DFT results

(201) orthorhombic Sr3AlAs3 surface (Cmce), outermost layer Sr, subsurface As, Sr, As, Al, Sr, As and Sr, from the bulk band edges by HSE06 hybrid DFT => ionization potential 3.64 eV
(21-30) wurtzite zinc sulphide surface, outermost layer ZnS, subsurface ZnS, from the bulk band edges by r2SCAN meta-GGA => ionization potential 6.30 eV [expt.: ZnS (phase not stated): ionisation energy = 7.5 eV (photothreshold)]
MgCd7Te8 (F-43m), (210) surface, ending in half a plane of Te over 4 Cd, from the bulk band edges by r²SCAN+rVV10 => ionization potential 5.96 eV
(01-12) rhombohedral SrMnF6 surface (R-3m), outermost layer F, subsurface 2 F, from the bulk band edges by r²SCAN+U => ionization potential 9.34 eV
(111) monoclinic C10H12Br4N2Pb surface (C2/m), outermost layer Br, subsurface Br and 2 H, from the bulk band edges by r²SCAN+rVV10 => ionization potential 5.94 eV
Ba2ZnTeO6 (Fm-3m), (100) surface, ending in ZnTeO4 over O, from the bulk band edges by HSE06 hybrid DFT => ionization potential 7.42 eV
(110) tetragonal Sr4SnSe5 surface (I4), outermost layer SrSe, subsurface SrSe, SrSe and SrSe, from the bulk band edges by HSE06 hybrid DFT => ionization potential 4.30 eV
orthorhombic KCaBr3 (potassium calcium bromide) (Pnma), (100) surface plane, outermost layer 2 Br, subsurface K, from the bulk band edges by r²SCAN+rVV10 => ionization potential 7.61 eV
(100) orthorhombic Y2MnS4 surface (Cmc21), outermost layer Y2MnS4, subsurface Y2MnS4, from the bulk band edges by r2SCAN meta-GGA => ionization potential 5.51 eV
(3-10) triclinic Nd4PdO7 surface (P-1), outermost layer O, subsurface O, Nd3Pd2O5 (out of Nd6Pd2O10), Nd, O and O, from the bulk band edges by HSE06 hybrid DFT (remark: 4f levels left out) => ionization potential 5.36 eV
(01-11) trigonal Sr3MnSn2O9 surface (P-3m1), outermost layer MnSn2O6, subsurface Sr3O3, from the bulk band edges by HSE06 hybrid DFT => ionization potential 6.51 eV
Ba2YFe3O8 (P4/mmm), (101) surface, ending in half a plane of O over O and BaFe, from the bulk band edges by r²SCAN+U => ionization potential 3.94 eV
MgGaVO4 (Imma), (101) surface, ending in half a plane of O over MgV2, from the bulk band edges by HSE06 hybrid DFT => ionization potential 6.39 eV
(0001) rhombohedral RbGdSe2 surface (R-3m), outermost layer a half-occupied layer of Rb, subsurface Se, from the bulk band edges by HSE06 hybrid DFT => ionization potential 2.14 eV
(001) δ-yttrium(III) sulfide surface, outermost layer S, subsurface Y, from the bulk band edges by r2SCAN meta-GGA => ionization potential 5.48 eV
monoclinic CrNbO4 (chromium niobate) (C2/m), (010) surface plane, outermost layer CrNbO4, subsurface CrNbO4, from the bulk band edges by r²SCAN+U => ionization potential 5.96 eV